| Formula | Space group | Theory | Compression modulus [GPa] |
|---|---|---|---|
| nitrosonium tetrafluoroborate ((NO)(BF4)) | P212121 | r2SCAN+rVV10 | 25 |